[r²SCAN] Rb3ScCr2S6 in C2/m: average volume of rubidium atoms by Bader partitioning = 25.2 Å³, average volume of scandium atoms by Bader partitioning = 10.2 Å³, average volume of chromium atoms by Bader partitioning = 10.3 Å³, average volume of sulfur atoms by Bader partitioning = 27.3 Å³
[r²SCAN] GaPu in Immm: cell volume per atom = 22.2 Å³ per atom
[r²SCAN] V3CrNa3S8 in R3m: Cr 3d orbital occupancy per atom = 4.7, occupied Cr 3d band center relative to the Fermi level = -2.26 eV, V 3d orbital occupancy per atom = 3.6, occupied V 3d band center relative to the Fermi level = -2.31 eV, S 3p orbital occupancy per atom = 4.8, occupied S 3p band center relative to the Fermi level = -3.24 eV
[r2SCAN+U] CaCoF4 in I4/mcm: effective mass of conduction electrons within the a–b plane = 2.6 mₑ, effective electron mass in the c direction = 4.1 mₑ
[r²SCAN] Au4Ag2Mg2Ba3 in P-3m1: zz component of the Mg electric-field-gradient tensor in its principal axis system = -0.08 ×10²¹ V/m², η of the EFG at Mg = 0.00, Mg NQCC (absolute value) = 0.408 MHz, highest zero-field quadrupole resonance frequency of the Mg nuclei = 0.123 MHz, zz component of the Ag electric-field-gradient tensor in its principal axis system = 10.6 ×10²¹ V/m², η of the EFG at Ag = 0.00
[r2SCAN+rVV10] C9H16N2O6 in Cc: mean Bader effective charge QB of C = 0.57 e, mean Bader effective charge QB of H = 0.25 e, mean Bader effective charge QB of O = -1.26 e, mean Bader effective charge QB of N = -0.78 e
[r2SCAN+rVV10] CaBaTl2Cl6 in P21/c: mean Bader effective charge QB of Tl = 0.75 e, mean Bader effective charge QB of Ba = 1.61 e, mean Bader effective charge QB of Ca = 1.60 e, mean Bader effective charge QB of Cl = -0.78 e
[r2SCAN+U] manganese(II) metasilicate (MnSiO3) in Pbcn: average electron effective mass = 0.46 mₑ